Computed values

Compound & Space group & System & Theory & Remark & Equilibrium activation energy for diffusion by the Nb vacancy mechanism, relative to its most stable site (Nb-rich limit) [eV] & Activation energy for C-vacancy-mediated diffusion at equilibrium under Nb-rich conditions, referenced to the most stable site [eV] & Activation energy for Nb-vacancy-mediated diffusion at equilibrium under C-rich conditions, referenced to the most stable site [eV] & Equilibrium activation energy for diffusion by the C vacancy mechanism, relative to its most stable site (C-rich limit) [eV] \\
\hline
columbium carbide & Fm-3m & solute Au atoms, rich limits set by the pure elements or spontaneous vacancies, ignoring other compounds & optB86b-vdW on r²SCAN geometries & the same calculation in r2SCAN missed its lab check; this route is in doubt & 7.24 & 3.32 & 6.87 & 3.45 \\